Simulation summary

With r2SCAN and r2SCAN+rVV10, we obtain for rhombohedral NdKTe2 in R-3m a maximum polar-mode LO frequency ωLO of 168 1/cm. Calculations on CsUO2(NO3)3 in R-3c with r²SCAN yield a maximum polar-mode LO frequency ωLO of 1576 1/cm. With r2SCAN+U and HSE06, we obtain for KCe(SO4)2·H2O in P21/c a maximum polar-mode LO frequency ωLO of 3580 1/cm. With r2SCAN and r2SCAN+rVV10, we obtain for InI in Cmcm a maximum polar-mode LO frequency ωLO of 111 1/cm. Calculations on triclinic VTaCa2O6 in P-1 with r2SCAN+U and HSE06 yield a maximum polar-mode LO frequency ωLO of 779 1/cm. With r2SCAN+U and HSE06, we obtain for rhombohedral VTlCs2F6 in R-3m a maximum polar-mode LO frequency ωLO of 551 1/cm. With r2SCAN+U and HSE06, we obtain for tetragonal Fe4BaSb2O12 in I4/m a maximum polar-mode LO frequency ωLO of 762 1/cm. With r²SCAN, we obtain for AgRhF4 in C2/c a maximum polar-mode LO frequency ωLO of 582 1/cm. Calculations on SrLaMnSbO6 in Pc with r2SCAN+U and HSE06 yield a maximum polar-mode LO frequency ωLO of 678 1/cm. With r2SCAN and r2SCAN+rVV10, we obtain for Ba3OS2 in P-3m1 a maximum polar-mode LO frequency ωLO of 331 1/cm. Calculations on CeSc3(BO3)4 in R32 with r2SCAN+U and HSE06 yield a maximum polar-mode LO frequency ωLO of 1425 1/cm. Calculations on rhombohedral TiTaP3O12 in R3c with r²SCAN yield a maximum polar-mode LO frequency ωLO of 1270 1/cm. With r²SCAN, we obtain for cation-ordered rock-salt lithium orthoniobate a maximum polar-mode LO frequency ωLO of 830 1/cm. With r²SCAN, we obtain for monoclinic MoBaN3 in C2/m a maximum polar-mode LO frequency ωLO of 950 1/cm. Calculations on Mg2(PO4)Cl in Pna21 with r²SCAN yield a maximum polar-mode LO frequency ωLO of 1136 1/cm. Calculations on AgBiCr4O14 in I4 with r²SCAN (remark: has imaginary modes) yield a maximum polar-mode LO frequency ωLO of 1053 1/cm. Calculations on CuNbO3 in C2/m with r²SCAN yield a maximum polar-mode LO frequency ωLO of 925 1/cm. With r²SCAN, we obtain for monoclinic CaGeSiO5 in C2/c a maximum polar-mode LO frequency ωLO of 1022 1/cm. Calculations on tetragonal silver cadmium iodide in I-42m with r2SCAN and r2SCAN+rVV10 yield a maximum polar-mode LO frequency ωLO of 153 1/cm. With r²SCAN, we obtain for monoclinic Pd3Sr2O8 in C2/m a maximum polar-mode LO frequency ωLO of 655 1/cm. With r²SCAN, we obtain for tetragonal GaZn2AgS4 in I-42m a maximum polar-mode LO frequency ωLO of 387 1/cm. Calculations on trigonal Zn2CaAs2 in P-3m1 with r²SCAN yield a maximum polar-mode LO frequency ωLO of 249 1/cm. Calculations on monoclinic InBiTe3 in P2_1/m with r2SCAN and r2SCAN+rVV10 yield a maximum polar-mode LO frequency ωLO of 203 1/cm. Calculations on monoclinic CdCN3H6I3 in Cc with r2SCAN and r2SCAN+rVV10 yield a maximum polar-mode LO frequency ωLO of 3642 1/cm.